bulk crystalline MgF2 (P42/mnm), etch reaction MgF2(s) + 2 CH3SH(g) → Mg(SCH3)2(g) + 2 HF(g)
functional: ωB97M-V//r2SCAN+rVV10
remark: only r2SCAN+rVV10 has a lab check's verdict
overall reaction energy per atom removed: 5.59 eV